DFT results

RPBE//rev-vdW-DF2 run on Mo(110): cyclo[CH(O)CHCHCHCHCH]* → cyclo[CCHCHCH(O)CHCH]* + H* finished: forward activation barrier from the adsorbed reactant = 1.13 eV
rev-vdW-DF2 run on *BCl3 → *BCl2 + *Cl over Ru(0001) (remark: this method missed its lab check) finished: forward activation barrier from the adsorbed reactant = 0.03 eV, apparent activation energy relative to the gas-phase reactant = -1.63 eV